Simulation summary

At the r²SCAN level, the monoclinic MnPdSb₆ (101̄) surface in C2/m shows a surface energy γ of 0.6 J m⁻².

At the r²SCAN level, the cubic Sc₆Al₂O (311) surface in Fm3̄m shows a surface energy γ of 1.5 J m⁻².

According to r2SCAN+rVV10, the (10-12) surface of K2SO3 in P-3m1 has a surface energy γ of 0.4 J m⁻².

According to r²SCAN, the tetragonal MnFeAl (001) surface in P4/nmm has a surface energy γ of 2.0 J m⁻².

According to r²SCAN, the (21-30) surface of BaErAl3SiO3N4 in P63mc has a surface energy γ of 2.0 J m⁻².

At the r²SCAN level, the full-Heusler Co₂FeGe (211) surface shows a surface energy γ of 2.3 J m⁻².

At the r²SCAN level, the (001) surface of Ca3PbSe4 in Pmmm shows a surface energy γ of 0.5 J m⁻².

At the r²SCAN level, the trigonal Hf₃OsCu₂ (101̄1) surface in P3̄m1 shows a surface energy γ of 2.1 J m⁻².